DFT results

crystal & space group & system & method & result \\
\hline
K$_{3}$AlP$_{2}$ & Ibam, no. 72 & biaxially strained by +0.8% in the (001) plane & PET-MAD-S 1.6 (machine-learned potential) & strain energy 0.557 meV atom⁻¹; mean in-plane normal stress in the tension-positive convention 0.365 GPa \\
Ba3V2O8 & R-3m & -1.5% biaxial strain in the (0001) plane, other dimensions held & DFT-PBEsol & strain energy 3.751 meV atom⁻¹; mean in-plane normal stress in the tension-positive convention -2.696 GPa \\
SnGeSTe & R3m, no. 160 & (0001)-plane biaxial strain: +2.4%, cell clamped out of plane & MACE-MPA-0 (machine-learned potential) & strain energy 8.636 meV atom⁻¹; mean in-plane normal stress in the tension-positive convention 2.008 GPa \\
platinum disulfide & P6$_{3}$mc, no. 186 & biaxially strained by +0.8% in the (0001) plane & r2SCAN+D3(BJ) & strain energy 1.702 meV atom⁻¹; mean in-plane normal stress in the tension-positive convention 1.805 GPa \\
WZnAl$_{2}$ & I$\bar{4}$m2, no. 119 & biaxially strained by -1% in the (001) plane & DFT-HSE06 & strain energy 3.573 meV atom⁻¹; mean in-plane normal stress in the tension-positive convention -4.007 GPa \\
delafossite silver aluminate & R$\bar{3}$m, no. 166 & biaxially strained by +1.6% in the (10$\bar{1}$0) plane & TM & strain energy 6.923 meV atom⁻¹; mean in-plane normal stress in the tension-positive convention 6.338 GPa \\
rutile tin dioxide & P4$_{2}$/mnm, no. 136 & +2.4% [001] uniaxial strain & DFT (LDA) & strain energy 6.250 meV atom⁻¹; tension-positive uniaxial stress 7.102 GPa \\
Mg$_{3}$MoP$_{4}$ & Pmn2$_{1}$, no. 31 & -0.5% [100] uniaxial strain & PET-OMAD-S (machine-learned potential) & strain energy 0.049 meV atom⁻¹; tension-positive uniaxial stress -0.127 GPa \\